First-principles data

Task: estimate the DFT (r2SCAN) result for the V_Zn-Al_Zn associate in zinc telluride (charge -1, Cs symmetry, atom: the defect's Al, with 4 Te as neighbours).
Answer: highest local vibrational mode (LVM) frequency with only this atom allowed to move 308 1/cm, second-highest vibrational wavenumber from the single-atom partial Hessian (all other atoms frozen) 274 1/cm and ν̃_E (softest axis, all other atoms fixed) 272 1/cm

Q: What does DFT (r2SCAN) give for the Liᵢ-Zr_Si associate in low quartz (silica) (net spin 1 μB at charge 0 and 0 μB at charge -1) (remark: from an extrapolated curve; such values missed their lab check)?
A: The reorganisation energy λ for q = -1, starting at the q = 0 equilibrium geometry is 2.47 eV.

Q: What does HSE06 on r²SCAN geometries give for an O atom (bonded to 1 In and 3 Zn; 2.61 Å from the defect) at an O vacancy holding one H (charge -1; as H on metal; the missing O was bonded to 1 In and 2 Zn; nearest metals Zn at 1.2 Å, In at 1.8 Å, Zn at 2.0 Å, Zn at 3.2 Å and Zn at 3.3 Å) in amorphous In-Ga-Zn oxide (In:Ga:Zn = 2:1:3) (remark: such values missed their lab check; a learned potential made the glass; it may ionize in a larger cell; metals trap two of the electrons, and in HSE06 such forms are almost never as stable as charge +1)?
A: The ¹⁷O QCC (C_Q) is -2.87 MHz.

Q: What does r²SCAN-D4//ωB97X-D3(BJ) give for gaseous Mo(CO)5(SMe2) (name: pentacarbonyl(dimethyl sulfide)molybdenum) (remark: not checked against measurements)?
A: The ionisation energy (vertical) is 7.81 eV, the adiabatic ionization energy (AIE) is 7.60 eV, the vertical EA is 0.43 eV, the adiabatic electron affinity (anion is a weakly bound complex of fragments) is 1.00 eV and the VDE of the anionic complex of weakly interacting fragments is 2.40 eV.

Task: estimate the r²SCAN+rVV10 on r²SCAN geometries result for (110) cleavage of gold (space group Fm3̄m, #225) (with a stepped cut in a cell of 2.92 × 8.25 Å) (remark: not checked against measurements).
Answer: Griffith work of fracture after relaxation (both fracture surfaces together, lowest-energy structure identified by r2SCAN) 2.70 J m-2

Task: estimate the RPBE on rescaled r²SCAN geometries result for a free-standing 1.13 nm thick (11-20) film of MoP (space group P-6m2) (7 atomic layers, with 5.6 H atoms/nm² adsorbed in an ordered layer on the top face) (remark: this method missed its lab check on elements' work functions).
Answer: work function Φ averaged over both faces 4.59 eV

Q: What does harmonic transition-state theory on rev-vdW-DF2 give for MoO₂I₂* → MoO₂I* + I* on Mo(111) (remark: this method missed its lab check on barriers; it probably has a faster way to split)?
A: The log10 of the probability of reaction per surface impingement from the gas at 300 °C is 0.0.

Task: estimate the ωB97X-D3(BJ) result for the gas-phase reaction SiHCl₃ + CH₃SH → SiHCl₂SCH₃ + HCl.
Answer: length of the newly formed Si–S bond in the first product 2.09 angstrom, Mayer bond order of the new Si-S bond in the first product 1.24, Hirshfeld partial charge on the Si atom of the first product 0.31 e, new H–Cl bond length in the second product 1.28 angstrom and MBO of the newly formed H–Cl bond in product 2 0.99

Task: estimate the LAK on r²SCAN geometries result for heavily doped GaSb (F-43m) with 3.12% substitution of Ga by Si ([Si] = 5.5×10²⁰ cm⁻³) (periodic array of neutral dopants, at the undoped r2SCAN+rVV10 lattice, no spin-orbit coupling) (remark: not checked against measurements; the sampled k-points may miss some valleys).
Answer: E_F − E_C (undoped host with the same number of electrons in jellium) 0.462 eV

Q: What does r²SCAN-D4//rev-vdW-DF2 give for solid C3H9BF3P (SMILES C[P+](C)(C)[B-](F)(F)F) (molecular crystal, space group P21/m, 2 formula units per primitive cell) (remark: the same calculation in rev-vdW-DF2 missed its lab check on differences between like compounds)?
A: The ΔE_sub (static, no vibrations) is 98.8 kJ mol⁻¹, the enthalpy change on sublimation at 298 K is 92.2 kJ mol⁻¹ and the DFT-D4 dispersion term in the electronic sublimation energy is 33.0 kJ mol⁻¹.

Task: estimate the r²SCAN+rVV10 result for a free-standing (11-20) film of 10 cation layers cut from wurtzite (P63mc) ZnO (with 1 × (O replaced by 2 Cl) on each face per 29 Å² cell) (remark: not checked against measurements).
Answer: tensile surface stress along the 5.20 Å in-plane lattice vector (compression negative) -2.36 N/m, in-plane surface stress normal to the 5.20 Å lattice vector (positive = tensile) -1.33 N/m and absolute shear surface stress along the 5.20 Å lattice vector 0.01 N/m

Task: estimate the detailed balance with unit sticking on optB88-vdW//rev-vdW-DF2 result for CO2 adsorbed on Si-terminated HfSi(210) (axes b < c < a) (remark: the same calculation in rev-vdW-DF2 missed its lab check on binding energies).
Answer: lg(k_des/s⁻¹) at T = 200 °C 1.7, lg(k_des/s⁻¹) at T = 300 °C 4.2 and lg(k_des/s⁻¹) at T = 400 °C 6.0

Task: estimate the DD-r²SCAN result for B on Si's site next to interstitial C in 4H-SiC (space group P63mc) (in its lowest form at each charge) (remark: not checked against measurements).
Answer: relaxation volume (charge state +1, electron reservoir at the VBM) 2.1 Å³, relaxation volume of the defect with charge +1, electron chemical potential at the CBM 2.6 Å³, gradient of formation energy against tensile biaxial strain, (001) plane, charge +1, p-type limit (E_F at VBM) -125 meV/%, lowest slope of formation energy vs. tensile strain among defect orientations, uniaxial stress along [100], charge +1, Fermi level at the valence band maximum -113 meV/% and max ∂E_form/∂ε for [100] uniaxial stress, tension positive, maximum taken over orientations, charge state q = +1, ε_F = VBM 76 meV/%

Q: What does DFT (r2SCAN) give for the V_N-Ti_Si associate in beta-silicon nitride (charge +3, on the N site with 3 Si at 1.73 Å)?
A: The average net Bader charge of 2 silicon atoms at a distance of 3.5 Å from the defect centre is 2.96 e, the Bader effective charge of an individual N atom at a distance of 3.6 Å from the defect center is -2.30 e, the average net Bader charge of 2 nitrogen atoms at a distance of 4.1 Å from the defect centre is -2.30 e and the Bader effective charge of an individual N atom at a distance of 4.3 Å from the defect center is -2.29 e.

Q: What does hybrid DFT (HSE06) give for the point defect F_O in hafnon (hafnium silicate) (net spin 1 μB at charge 0 and 0 μB at charge -1) (remark: one charge is never the lowest (negative U); such values missed their lab check)?
A: The reorganisation energy λ for q = 0, starting at the q = -1 equilibrium geometry is 1.84 eV, the dimensionless Huang–Rhys coupling constant S for the defect relaxing in charge state 0 from its charge -1 geometry is 39, the energy of the effective phonon mode at charge 0, 1D configuration coordinate for the 0/-1 transition is 43 meV, the reorganisation energy λ for q = -1, starting at the q = 0 equilibrium geometry is 1.91 eV, the dimensionless Huang–Rhys coupling constant S for the defect relaxing in charge state -1 from its charge 0 geometry is 33 and the energy of the effective phonon mode at charge -1, 1D configuration coordinate for the 0/-1 transition is 55 meV.

Task: estimate the harmonic transition-state theory on rev-vdW-DF2 result for the reaction Ir(MeCp)(chd)* + O* → Ir(chd)* + cyclo[C(CH3)(O)CHCHCHCH]* on Ir(111) precovered with 7.4 O per nm² (1.61 nm² cell, chd: 1,3-cyclohexadiene) (remark: this method missed its lab check on clean surfaces' barriers; an adsorbed state may be short-lived; the path may rise further; only an estimate, as no saddle converged; may be too fast, as any rise to the separated fragments isn't counted).
Answer: log10 of the forward reaction rate per site in s⁻¹ at unit coverages and 200 °C -8.0, log10 of the forward reaction rate per site in s⁻¹ at unit coverages and 300 °C -4.1 and log10 of the forward reaction rate per site in s⁻¹ at unit coverages and 400 °C -1.4